First-principles data

Crystal	Symmetry	Case	Method	Lattice component of thermal conductivity (κ_l) [W/m-K]	κ_L (isotopically pure) [W/m-K]	Lattice thermal conductivity at a crystallite size of 100 nm [W/m-K]	Lattice component of thermal diffusivity [mm²/s]	Volumetric heat capacity at constant volume [MJ/(m³ K)]	Specific-heat-weighted anharmonic phonon linewidth in percent of frequency
Sr5Ga6O14	P21/c	at 600 K	r²SCAN	1.1	1.1	1.0	0.41	2.66	7.1
orthorhombic SrCa₂S₃	Immm, no. 71	at a temperature of 300 K	r²SCAN	9.4	9.6	5.7	6.0	1.57	0.93